At the r2SCAN+rVV10 level, the reaction O-H* + InMe3 → O-InMe2* + CH4 (first ligand exchange) on hydroxylated α-Al₂O₃(0001) surface with 5.1 nm⁻² terminal and 5.1 nm⁻² bridging OH (slab area 1.37 nm² per cell) shows an ε_HOMO of the starting slab relative to the vacuum level of -7.48 eV, a slab LUMO energy relative to vacuum before the reaction step of -1.76 eV and an out-of-plane dipole moment change per cell from the starting surface to the transition state (outward positive) of 0.40 e Å.
According to r2SCAN+rVV10, the reaction O-H* + O-Al(acac)2* → (O)2Al(acac)* + Hacac (later ligand exchange; following O-H* + Al(acac)3 → O-Al(acac)2* + Hacac; the grafted Al is bonded to one O of the surface) on amorphous SiO2 with 4.1 OH per nm² (1.45 nm² cell) (remark: may be largely strain; one patch of a glass that a learned potential made) has a post-reaction HOMO level of the slab relative to E_vac (any gaseous by-product removed) of -6.77 eV, an E_LUMO of the reacted slab vs. vacuum (any gas-phase product removed) of -2.95 eV and an outward dipole of the supercell after the reaction and removal of any gaseous by-product, minus that of the pre-reaction surface of -0.32 e Å.